DFT results

We ran DFT (r2SCAN) on HfSi3 (space group Cmcm) and found that its heat of formation is -0.31 eV atom⁻¹.
When tetragonal Ga$_2$Pd$_2$Ac (space group I4/mmm, No. 139) is calculated with DFT (r2SCAN), the heat of formation is -0.82 eV atom⁻¹.
We ran DFT (r2SCAN) on monoclinic W$_2$Cs$_2$O$_7$ (space group C2/c, No. 15) and found that its heat of formation is -2.33 eV atom⁻¹.
We ran r2SCAN+rVV10 on Li4Re4O8BrF15 (space group Pm) and found that its heat of formation is -2.35 eV atom⁻¹.
When tetragonal ZnP$_2$H$_4$ (space group I$\bar{4}$2d, No. 122) is calculated with DFT (r2SCAN), the heat of formation is -0.15 eV atom⁻¹.
When CaPtH4 (space group I4/mcm) is calculated with DFT (r2SCAN), the heat of formation is -0.48 eV atom⁻¹.
When cubic Pd$_6$Ca$_2$BH (space group Fm$\bar{3}$m, No. 225) is calculated with DFT (r2SCAN), the heat of formation is -0.64 eV atom⁻¹.
When fluorite-type NbH$_2$ (space group Fm$\bar{3}$m, No. 225) is calculated with r2SCAN+rVV10, the heat of formation is -0.29 eV atom⁻¹.
When trigonal Y$_2$SiI (space group P$\bar{3}$m1, No. 164) is calculated with DFT (r2SCAN), the heat of formation is -0.96 eV atom⁻¹.
We ran DFT (r2SCAN) on orthorhombic KP$_4$N$_7$ (space group Pmn2$_1$, No. 31) and found that its heat of formation is -0.64 eV atom⁻¹.
When monoclinic AlScBa$_2$SiO$_7$ (space group P2$_1$/m, No. 11) is calculated with DFT (r2SCAN), the heat of formation is -3.36 eV atom⁻¹.
We ran DFT (r2SCAN) on tetragonal OsThSi$_3$ (space group I4mm, No. 107) and found that its heat of formation is -0.69 eV atom⁻¹.
We ran r2SCAN+rVV10 on α-Al$_2$O$_3$ (space group R$\bar{3}$c, No. 167) and found that its heat of formation is -3.39 eV atom⁻¹. In the lab, it shows a formation enthalpy of -1675 kJ/mol (corundum).
When monoclinic LaCCl (space group C2/m, No. 12) is calculated with r2SCAN+rVV10, the heat of formation is -1.54 eV atom⁻¹.
When rhombohedral ThRaN$_2$ (space group R$\bar{3}$m, No. 166) is calculated with DFT (r2SCAN), the heat of formation is -1.25 eV atom⁻¹.
We ran r2SCAN+rVV10 on monoclinic NpLiO$_4$ (space group P2$_1$/c, No. 14) and found that its heat of formation is -2.59 eV atom⁻¹.
When hexagonal Ni$_2$Er$_2$I (space group P6$_3$/mmc, No. 194) is calculated with DFT (r2SCAN), the heat of formation is -0.74 eV atom⁻¹.
We ran DFT (r2SCAN) on C15 Ir$_2$Zr and found that its heat of formation is -0.74 eV atom⁻¹.
When rhombohedral BiAc$_2$Te (space group R$\bar{3}$m, No. 166) is calculated with DFT (r2SCAN), the heat of formation is -1.56 eV atom⁻¹.
We ran DFT (r2SCAN) on Ra3Pd8 (space group R3m) and found that its heat of formation is -0.38 eV atom⁻¹.
We ran r2SCAN+rVV10 on rhombohedral Sr$_2$SbI (space group R$\bar{3}$m, No. 166) and found that its heat of formation is -1.57 eV atom⁻¹.
When monoclinic Au$_3$Ag$_2$S$_5$ (space group C2/m, No. 12) is calculated with DFT (r2SCAN), the heat of formation is -0.12 eV atom⁻¹.
When Tm2BCN (space group I4mm) is calculated with DFT (r2SCAN), the heat of formation is -1.02 eV atom⁻¹.
We ran DFT (r2SCAN) on orthorhombic MoNbCuS$_4$ (space group Pmm2, No. 25) and found that its heat of formation is -0.92 eV atom⁻¹.
When monoclinic HgAg$_{10}$Sb (space group C2, No. 5) is calculated with DFT (PBEsol), the heat of formation is 0.04 eV atom⁻¹.
We ran DFT (r2SCAN) on KCu5S3 (space group Pmma) and found that its heat of formation is -0.45 eV atom⁻¹.
When cubic antiperovskite Ni$_3$MgC is calculated with DFT (r2SCAN), the heat of formation is -0.11 eV atom⁻¹.
We ran DFT (r2SCAN) on Sr3GeO5 (space group P4/ncc) and found that its heat of formation is -2.79 eV atom⁻¹.
When orthorhombic TlGeON (space group Pca2$_1$, No. 29) is calculated with HSE06+D3, the heat of formation is -0.66 eV atom⁻¹.
When orthorhombic BiSb$_3$Se$_6$ (space group Pmc2$_1$, No. 26) is calculated with r2SCAN+rVV10, the heat of formation is -0.32 eV atom⁻¹.
When B3 BeTe is calculated with r2SCAN+rVV10, the heat of formation is -0.46 eV atom⁻¹.
We ran DFT (PBE) on hexagonal PtBa$_2$ (space group P6$_3$/mmc, No. 194) and found that its heat of formation is -0.40 eV atom⁻¹.